{"compound": "MgPtY", "space_group": "P-62m, no. 189", "method": "PBEsol", "volume [Å³ per atom]": 21}
{"compound": "Pb2SSe", "space_group": "Amm2, no. 38", "method": "PBE", "hole mass (harmonic mean over directions) [m_e]": 0.213}
{"compound": "In3Mg3Si2", "space_group": "Pm, no. 6", "system": "under biaxial strain of -1.2% in the (001) plane", "method": "PBE", "volume [Å³ per atom]": 23}
{"compound": "Al3GaZn2O8", "space_group": "Cm, no. 8", "system": "under biaxial strain of -4.5% in the (010) plane", "method": "LDA", "lattice constant a [Å]": 16.19, "lattice constant b [Å]": 3.232, "lattice constant c [Å]": 5.071, "density [g/cm³]": 5.153, "mean distance to the nearest neighbour [Å]": 1.844, "shortest distance from Ga to its first shell of neighbours [Å]": 1.811}
{"compound": "Mg3CdS2Te2", "space_group": "Cmm2, no. 35", "method": "r2SCAN", "volume [Å³ per atom]": 28}
{"compound": "wurtzite GaN", "system": "under biaxial strain of +0.8% in the (11-20) plane", "method": "PET-MAD-S 1.6+D3(BJ) (machine-learned potential)", "energy relative to the unstrained cell [meV/atom]": 1.804, "mean in-plane stress, positive in tension [GPa]": 3.147}
{"compound": "AlSc2N3", "space_group": "R3, no. 146", "method": "PET-OMat-S+D3(BJ) (machine-learned potential)", "shear modulus (Hill average) [GPa]": 61.90, "Young's modulus (Hill average) [GPa]": 163.4, "elastic constant C11 [GPa]": 250.1, "elastic constant C12 [GPa]": 174.0, "elastic constant C13 [GPa]": 121.1, "elastic constant C33 [GPa]": 143.0}
{"compound": "NiAlF5", "space_group": "C2/m", "system": "+1.6% biaxial strain in the (001) plane", "method": "HSE06", "calculated band gap [eV]": 5.9}
{"compound": "BiLiCs2Br6", "space_group": "Fm-3m, no. 225", "system": "under uniaxial strain of +0.5% in the [111] direction", "method": "PBEsol", "lattice constant a [Å]": 11.06, "density [g/cm³]": 4.715, "mean distance to the nearest neighbour [Å]": 2.952, "shortest distance from Cs to its first shell of neighbours [Å]": 3.904, "longest distance from Cs to its first shell of neighbours [Å]": 3.922, "mean transverse strain [%]": -0.143}
{"compound": "ZnHgTe2", "space_group": "P-4m2, no. 115", "method": "PBEsol", "lowest optical phonon at the zone centre (negative if imaginary) [cm⁻¹]": 32.16}
{"compound": "Ir8NbTa3", "space_group": "P3m1, no. 156", "method": "LDA", "calculated band gap [eV]": 0.0}
{"compound": "MgKP", "space_group": "P4/nmm, no. 129", "method": "GW (G0W0 from PBE)", "calculated smallest direct gap [eV]": 2.543}
{"compound": "Sn2ZrBa3O9", "space_group": "Cmmm, no. 65", "method": "PBE", "formation energy [eV per atom]": -2.6}
{"compound": "SnSi3", "space_group": "R3m, no. 160", "system": "under uniaxial strain of +1.5% in the [0001] direction", "method": "RPBE", "lowest optical phonon at the zone centre (negative if imaginary) [cm⁻¹]": 87.43}
{"compound": "ScVZn2", "space_group": "P4/mmm", "system": "spins alternating (100) planes", "method": "PBEsol", "density of states within about 0.4 eV of the Fermi level [states/eV per atom]": 0.837, "largest spin moment on one atom [μB]": 0.948, "energy relative to the ferromagnetic start [meV per V atom]": -62.99}
{"compound": "AlIn2N3", "space_group": "P-3m1, no. 164", "system": "+2.4% [11-20] uniaxial strain, lateral dimensions fixed", "method": "PBE", "mean electron effective mass [electron masses]": 0.12}